{"formula": "Li2PbGa", "sg": "P4/mmm", "xc": "PBE", "mass density [g cm⁻³]": 6.208, "avg. NN distance rNN [angstrom]": 2.935, "unit cell dimension a [angstrom]": 4.845, "lattice constant c [angstrom]": 3.313, "Ga-site bond length averaged over the 8 nearest neighbours [angstrom]": 2.935}
{"formula": "orthorhombic Ba2 Cr1 O5 Rh1", "sg": "Fmmm", "xc": "PBE+U", "magnetic moment per atom [μB/atom]": 0.1}
{"formula": "Cu7GeO8", "sg": "Cm", "xc": "rev-vdW-DF2", "DOS within ~0.4 eV of EF [states/eV per atom]": 0.575}
{"formula": "orthorhombic ordered Sn0.25Ge0.75", "sg": "Cmcm", "xc": "r2SCAN", "remark": "without LO-TO splitting", "highest optical phonon frequency at Γ [cm⁻¹]": 268}
{"formula": "rhombohedral Cu1 Ga1 Te2", "sg": "R-3m", "xc": "PBE", "DOS within ~0.2 eV of EF [states/eV per atom]": 0.628, "mean Fermi velocity ⟨vF⟩ [10⁵ m/s]": 6.617}
{"formula": "In8TeS3Se4", "sg": "P3m1", "case": "+2% uniaxial strain along [1-100]", "xc": "r2SCAN+D3(BJ)", "unit cell dimension a [angstrom]": 4.060, "lattice constant c [angstrom]": 33.39, "mass density [g cm⁻³]": 5.145, "avg. NN distance rNN [angstrom]": 2.629, "smallest first-neighbour distance of selenium [angstrom]": 2.643, "longest Se–X distance (X = first-shell neighbor) [angstrom]": 2.656}
{"formula": "orthorhombic Ba1 Cs1 I3", "sg": "Pnma", "case": "-1.5% [001] uniaxial strain", "xc": "r2SCAN", "volume per atom [Å³/atom]": 50}
{"formula": "tetragonal Hf1 O8 Si2 Sn1", "sg": "I-4m2", "xc": "PBEsol", "conduction-band effective mass [m₀]": 0.42}
{"formula": "S2 Si1 Ta2", "case": "sheet", "xc": "LDA", "DOS within ~0.2 eV of EF [states/eV per atom]": 0.359}
{"formula": "monoclinic In1 N3 Sc1 Y1", "sg": "C2/m", "case": "at 8 GPa", "xc": "GLLB-SC", "hole effective mass (harmonic mean over directions) [m₀]": 0.660}
{"formula": "tetragonal ordered Cd0.5Zn0.5S", "sg": "P-4m2", "case": "under biaxial strain of -0.5% in the (110) plane", "xc": "PBE+D3", "calculated band gap Eg [eV]": 1.5}
{"formula": "TiZr2Al", "sg": "R-3m", "xc": "PBE", "DOS within ~0.4 eV of EF [states/eV per atom]": 1.004, "largest atomic spin magnetic moment [Bohr magnetons]": 1.150}
{"formula": "rhombohedral Al2 Bi1 La1 O6", "sg": "R32", "xc": "PBE", "hole effective mass (harmonic mean over directions) [m₀]": 1.915}
{"formula": "orthorhombic Co1 Ni1 Pt2", "sg": "Cmmm", "case": "under biaxial strain of -1% in the (010) plane", "xc": "PET-OMat-S (machine-learned potential)", "volume per atom [Å³/atom]": 13}
{"formula": "Ca6SiGeO2", "sg": "Imm2", "xc": "SevenNet-l3i5 (machine-learned potential)", "enthalpy of formation [eV/atom]": -1.5}
{"formula": "CdCl2-type NiCl2", "sg": "R-3m", "case": "at 1.5 GPa", "xc": "PBE+D3(BJ)", "volume strain εV [%]": -4.750}
{"formula": "monoclinic ordered TiSi0.5Ge0.5", "sg": "C2/m", "case": "+3.6% shear deformation between [001] and [010]", "xc": "r2SCAN", "DOS within ~0.2 eV of EF [states/eV per atom]": 0.531, "mean Fermi velocity ⟨vF⟩ [10⁵ m/s]": 3.760, "strain energy Es [meV atom⁻¹]": 3.385, "shear stress σs [GPa]": 1.991}
{"formula": "L12 TiZn3", "sg": "Pm-3m", "xc": "r2SCAN", "DOS within ~0.2 eV of EF [states/eV per atom]": 0.735, "mean Fermi velocity ⟨vF⟩ [10⁵ m/s]": 3.781}
{"formula": "trigonal C1 Ge1 Si2", "sg": "P3m1", "xc": "PBE", "unit cell dimension a [angstrom]": 3.466, "lattice constant c [angstrom]": 5.980, "mass density [g cm⁻³]": 3.758, "avg. NN distance rNN [angstrom]": 2.053, "smallest first-neighbour distance of silicon [angstrom]": 1.923, "longest Si–X distance (X = first-shell neighbor) [angstrom]": 2.069}
{"formula": "Pb2HfZrO6", "sg": "R3m", "xc": "MACE-MPA-0 (machine-learned potential)", "enthalpy of formation [eV/atom]": -2.7}
{"formula": "hexagonal Li1 Na2 O4 Sb1", "sg": "P-6m2", "case": "under biaxial strain of +1% in the (0001) plane", "xc": "PBE", "strain energy Es [meV atom⁻¹]": 1.311, "direction-averaged in-plane stress σip (positive for tension) [GPa]": 1.557}
{"formula": "tetragonal ordered Hf0.5Zr0.5O2", "sg": "I41/a", "xc": "SevenNet-0+D3(BJ) (machine-learned potential)", "remark": "without LO-TO splitting", "highest optical phonon frequency at Γ [cm⁻¹]": 683}
{"formula": "tetragonal ordered Hf0.25Ti0.75O2", "sg": "I-42m", "xc": "MACE-MPA-0 (machine-learned potential)", "volume per atom [Å³/atom]": 11}
{"formula": "CdI2-type SnSe2", "case": "uniaxial ε_[1-100] = +1.5%, ε⊥ = 0", "xc": "PBE+D3(BJ)", "lowest ω_opt(Γ) (< 0 if imaginary) [cm⁻¹]": 122.8}